Calculated properties

formula, system, method, remark, quadrupole coupling C_Q of ¹⁷O [MHz]
amorphous InGaZnO4 cooled from the melt at 270 K/ps, "O atom (bonded to 3 In, 1 Ga and 1 Zn; to 2 In, 1 Ga and 1 Zn without the defect; 3.11 Å from the defect) at an O vacancy holding two H (charge 0; as two H on metals; the missing O was bonded to 1 In, 1 Ga and 2 Zn; nearest metals Ga at 1.9 Å, Zn at 2.1 Å, Zn at 3.1 Å, In at 3.3 Å and In at 3.4 Å)", HSE06 on r2SCAN geometries, "such values missed their lab check; a learned potential made the glass; includes a lasting rearrangement of the glass; the sign means little, as η is near 1", 1.29